{"formula": "MgScIr4Ga2", "sg": "P4/mmm", "case": "tin substituting for gallium (Sn_Ga) (site 2 of 2), 12.5% Sn doping", "xc": "r2SCAN+SOC", "DOS near EF (about ±0.4 eV) [states/eV per atom]": 0.168}
{"formula": "LaNiIn", "sg": "P31m", "xc": "r2SCAN+rVV10", "DOS near EF (about ±0.4 eV) [states/eV per atom]": 0.685}